TaS2 [R-3m], sheet, 3 layers | MS2 (remark: doubtful: the differences between the cells may be largely numerical noise or rounding) | mean density of states in a window of roughly ±0.2 eV centred on E_F: 0.466 states/eV per atom
MoVTe4 [Pmma], nanosheet, 2-layer | DFT (LDA) | mean density of states in a window of roughly ±0.2 eV centred on E_F: 0.665 states/eV per atom